Calculated properties

When N substituting for O complexed with Li in an interstitial position (N_O–Li_i) in quartz (silica) (P3_221, no. 154) (spin-1/2 center with charge -1 and roughly C1 symmetry) is calculated with PBEsol on HSE06 geometries (remark: this charge is never the stable one), the net spin on all the Li atoms is 0.01 electrons, the net spin on all the N atoms is 0.00 electrons, the net spin on all the O atoms is 0.48 electrons and the net spin on all the Si atoms is 0.51 electrons.